Calculated properties

DFT-HSE06 gives a Pt-for-Pd substitution (Pt_Pd) in PdCu2Sn2 [P-6m2, #187] (site fraction 1/6) (remark: doubtful: it includes the strain energy of another functional's geometry) a ΔE_sub of 0.0 eV. DFT-PBEsol predicts that a thin (010)-oriented layer of W2MoVO8 (thickness ≈ 10 Å, indices referred to the ordered cell, Se substituted for the outermost O) (remark: doubtful) has a N(E) within ~0.2 eV of E_F of 0.519 states/eV per atom, a maximum atom-resolved spin moment of 0.892 μB and a spin polarization around the Fermi energy of -5.06 %. DFT-HSE06 gives ordered Mg1.5Zn0.5AgF5 [Cm, #8] a volume per atom of 13 Å³/atom. DFT-HSE06 predicts that C substituting for O (site 3 of 8) in SiO2 [P1] (1 in 32) has a computed occupied-unoccupied gap of 4.091 eV, a M_tot per cell of 2 μB and a maximum atom-resolved spin moment of 1.032 μB. MACE-MPA-0 (machine-learned potential) predicts that Mg2TiAu3 [P4/mmm, #123] has a modulus of rigidity (Hill average) of 32.54 GPa, a VRH Young's modulus of 86.81 GPa, an elastic stiffness coefficient c11 of 105.2 GPa, an elastic stiffness coefficient c12 of 70.81 GPa, an elastic stiffness coefficient c13 of 80.92 GPa and an elastic stiffness coefficient c33 of 112.0 GPa. DFT-PBEsol predicts that the (110) surface of Sc5Co4Cu [P4/mmm] (4.3 Å film) has a surface energy per unit area of 1.6 J/m². HISS+SOC predicts that Ni2GaGe2(100) [Pmmn, #59] (6.0 Å thick) has a N(E) within ~0.2 eV of E_F of 0.307 states/eV per atom. HSE06+D3 predicts that Si4SOSe6 [Cm] has an electron band mass of 0.92 m0.